DFT results

LDA predicts that 3R-silver gallium oxide (under uniaxial strain of -3% in the [0001] direction, other dimensions fixed) has a strain-induced change in total energy of 17.25 meV atom⁻¹ and a uniaxial stress (+ tensile, − compressive) of -16.21 GPa. r2SCAN gives AgLaOSe (space group P4/nmm, no. 129) (+1% uniaxial deformation along [001]) a strain-induced change in total energy of 0.393 meV atom⁻¹ and a uniaxial stress (+ tensile, − compressive) of 0.628 GPa.